Calculated properties

We ran r2SCAN+rVV10 on Pnma ZrPtGe(100) on Fddd TiGe2(111) and found that its work of separation (WoS) is 3.13 J/m^2, its minimum interfacial distance is 2.46 angstrom and its CPD is -0.933 eV. We ran r2SCAN+rVV10 with HSE06 band edges on MgGeP₂(001) [I-42d] contacted by Ir(100) [Fm-3m] (remark: this method failed a lab check: a barrier's change between two metals on one substrate) and found that its barrier height Φ_Bn is 1.03 eV and its barrier height Φ_Bp is 1.06 eV. When a TiAl(001) [P4/mmm]/HfSiO₄(100) [I4₁/amd] junction is calculated with r2SCAN+rVV10 (remark: this method failed a lab check: work of separation), the work of separation (WoS) is 2.12 J/m^2. When a ScRh₃(100) [Pm-3m]/CdSe(100) [F-43m] junction is calculated with r2SCAN+rVV10, the minimum interfacial distance is 2.37 angstrom and the interface dipole Δ is -1.12 eV. When PrFe₄B₄ [P4₂/n, no. 86] is calculated with DFT (r2SCAN) (remark: 4f moments left out), the net magnetization is 0.00 μB per atom. We ran r2SCAN+rVV10 on a Sb₂AsS₂(20-1) [C2/m]/GaAs(110) [F-43m] junction and found that its work of separation (WoS) is 0.327 J/m^2, its minimum interfacial distance is 3.28 angstrom and its interface dipole Δ is 0.292 eV. When Fm-3m ZrO2(111) on R-3m SnSb2Te4(0001) is calculated with r2SCAN+rVV10, the work of separation (WoS) is 0.401 J/m^2, the minimum interfacial distance is 2.90 angstrom and the interface dipole Δ is 0.259 eV. Experiment gives the interface of InSb with CdTe a valence band offset of 0.87 eV (InSb's edge is the higher). We ran HSE06 with spin–orbit coupling on the CdTe–InSb heterointerface, (110) orientation, at the in-plane lattice constant of InSb and found that its barrier height for holes going from CdTe to InSb is -0.709 eV, its calculated bandgap of CdTe is 1.27 eV and its calculated bandgap of InSb is 0.0771 eV. When a PtAs₂(110) [Pa-3]/GeTe(110) [Fm-3m] junction, lattice match 2 is calculated with r2SCAN+rVV10, the work of separation (WoS) is 1.50 J/m^2, the minimum interfacial distance is 2.48 angstrom and the interface dipole Δ is 0.0587 eV. When an YPd₃(100) [Pm-3m]/InSe(0001) [R3m] junction is calculated with r2SCAN+rVV10 (remark: this method failed a lab check: work of separation), the work of separation (WoS) is 1.19 J/m^2. When WSe₂(0001) [P6₃/mmc] contacted by LaSb(100) [Fm-3m] is calculated with r2SCAN+rVV10 with HSE06 band edges (remark: this method failed a lab check: a barrier's change between two metals on one substrate), the barrier height Φ_Bn is 0.342 eV and the barrier height Φ_Bp is 1.07 eV. We ran DFT (r2SCAN) on Mn₅Co₆Ga [Cmmm, no. 65] and found that its maximum local magnetic moment is 3.02 μ_B, its saturation magnetic polarisation J_s is 1.704 T, its magnitude of the spin polarisation of the Fermi-level density of states is 84 % and its E(lowest non-FM order) − E(FM) is 32 meV per magnetic atom.